| Formula | Case | Theory | Remark | Hf 4f7/2 BE (vs. E_vac of the adsorbate-free surface, one-point calibration to experiment) [eV] |
|---|---|---|---|---|
| bare (-111) surface of monoclinic HfO2 | surface Hf atom (bonded to 6 O, and to Cl of the adsorbate; 1.3 Å below the adsorbate-free surface's top heavy atom; one of 2 alike) beside intact adsorbed MoOCl4, adsorbed at an areal density of 0.76/nm² | PBEsol ΔSCF on r²SCAN+rVV10 geometries | its lab check passed, but had no case like this; its calibration, in a metal, may not carry over; less sure for a transition metal in a compound | 21.27 |